Simulation summary

monoclinic SrHOBr (C2/m) / PBEsol / Debye temperature (elastic): 194.8 K
RbInS2 (R-3m) / r²SCAN / Debye temperature (elastic): 267.3 K
tetragonal Ni$_{2}$CuSn (P4/mmm) / HSE06 / Debye temperature (elastic): 363.7 K
monoclinic niobium diarsenide (C2/m), C2 starting geometry / PBEsol / Debye temperature (elastic): 451.8 K